First-principles data

clean W(110), surface W atom (bonded to 10 W, and to O and N of the adsorbate; 0.1 Å above the adsorbate-free surface's top heavy atom) beside intact adsorbed NO, adsorbed at an areal density of 0.88/nm²; RPBE ΔSCF on r2SCAN+rVV10 geometries (remark: its lab check passed, but had no case like this; at best metastable, as a reacted form is lower); W 4f7/2 binding energy (referenced to the Fermi level, calibrated to one measured line) 31.64 eV; E_B(W 4f7/2) − E_B(substrate W 4f7/2) 0.25 eV